Q: What does PBE+U give for Pb2ZrMnO6 (#99)?
A: The lattice parameter a is 5.640 Å and the cell parameter along the c axis is 4.264 Å.

Task: estimate the PBEsol result for rhombohedral Al4C3 (+3% biaxial strain in the (11-20) plane).
Answer: lattice parameter a 3.403 Å, cell parameter along the c axis 25.73 Å, mass per unit volume 2.843 g/cm3, nearest-neighbor distance averaged over all atoms 1.995 Å, minimum first-shell distance around C 1.964 Å and maximum first-shell bond length around carbon 2.261 Å
Measurements on unstrained Al4C3 (D71, R-3m) find a density of 2.95 g/cm³. Measurements on unstrained Al4C3 (D7_1, R-3m) find a = 3.338, c = 25.117 Å.

Q: What does PBEsol give for CaCdPb (#189) (+1% uniaxial strain along [1-100])?
A: The lattice parameter a is 7.722 Å, the cell parameter along the c axis is 4.719 Å, the mass per unit volume is 7.401 g/cm3, the nearest-neighbor distance averaged over all atoms is 3.065 Å, the minimum first-shell distance around Ca is 3.282 Å and the maximum first-shell bond length around calcium is 3.989 Å.

Q: What does PBE give for TaNbO4 (#65) (at 4 GPa)?
A: The lattice parameter a is 6.993 Å, the b lattice parameter is 7.000 Å, the cell parameter along the c axis is 2.888 Å, the mass per unit volume is 7.937 g/cm3, the nearest-neighbor distance averaged over all atoms is 2.015 Å and the minimum first-shell distance around Nb is 2.026 Å.